| crystal | symmetry | system | theory | computed band gap [eV] |
|---|---|---|---|---|
| EuCdSn | P63mc | (10-10) surface, 12.7 Å film | DFT-HSE06 | 0.00 |